Relaxed structures from a DFT study of the aqueous cleavage of the Ge-H bond of Ge(GeH3)3-H (a cluster model of germanium) by HF2⁻ with NH4⁺; 3 further explicit waters, its parts already together

They can include metastable forms and fragments. Learned potentials proposed many of the starting structures.

The reactants' complex (2 F, 4 Ge, 21 H, 1 N and 3 O atoms, singlet), relaxed in B3LYP-D4 in a continuum of water:
31
pbc="F F F"
Ge 0.386 2.516 1.065
Ge 0.08 0.123 1.405
Ge 2.135 -0.892 2.228
Ge -1.797 -0.264 2.908
H -0.258 -0.538 0.057
F -0.779 -1.956 -2.493
F -2.687 -1.623 -1.241
N -0.209 0.743 -2.57
O -2.618 1.121 -1.008
O 2.417 0.362 -1.518
O 1.649 -2.288 -1.402
H -0.902 3.178 0.529
H 1.525 2.801 0.063
H 0.748 3.198 2.402
H 2.324 -0.631 3.738
H 2.116 -2.42 2.001
H 3.364 -0.319 1.488
H -3.085 0.369 2.338
H -1.53 0.363 4.293
H -2.056 -1.774 3.109
H -1.808 -1.801 -1.81
H -0.958 1.103 -1.946
H -0.407 -0.268 -2.73
H 2.546 0.697 -0.617
H -0.215 1.254 -3.457
H -2.481 1.376 -0.083
H -2.72 0.145 -0.988
H 0.731 0.81 -2.123
H 2.216 -0.6 -1.406
H 1.546 -2.567 -0.479
H 0.728 -2.218 -1.753

The products' complex (2 F, 4 Ge, 21 H, 1 N and 3 O atoms, singlet), relaxed in B3LYP-D4 in a continuum of water:
31
pbc="F F F"
Ge 0.538 1.317 2.722
Ge -0.132 1.77 0.419
Ge -2.506 1.624 -0.12
Ge 1.471 1.186 -1.33
H -0.903 3.009 -2.584
F -0.499 -0.678 0.479
F 0.088 3.639 0.409
N 1.714 -2.112 0.749
O -0.978 -1.876 -1.804
O -1.961 -1.667 2.445
O 1.526 -2.992 -1.943
H 1.16 2.58 3.358
H -0.679 0.899 3.574
H 1.58 0.182 2.776
H -3.103 3.033 -0.336
H -2.715 0.804 -1.408
H -3.274 0.94 1.028
H 0.774 0.467 -2.502
H 2.573 0.26 -0.776
H 2.143 2.466 -1.87
H -1.066 3.502 -3.141
H 1.62 -2.863 1.44
H 0.847 -1.509 0.741
H 1.819 -2.515 -0.209
H 2.533 -1.542 0.98
H -1.117 -1.189 -2.472
H -0.851 -1.379 -0.953
H -1.87 -1.024 3.164
H -1.43 -1.279 1.707
H 2.077 -2.467 -2.544
H 0.624 -2.586 -2.001
